r2SCAN+rVV10 run on lone molybdenum adatom on a pseudomorphic Zn monolayer film on Cu(100) (remark: the added element's arrangement is assumed) finished: minimum adatom–Zn distance at the TS of the lowest-barrier hop = 2.55 angstrom, transition-state height above the clean surface's topmost atom, for the lowest-barrier hop = 1.94 angstrom, Bader charge at the saddle point of the lowest-barrier hop = 0.29 e, absolute Hirshfeld spin moment of the adatom at the saddle point of the easiest hop = 4.21 μ_B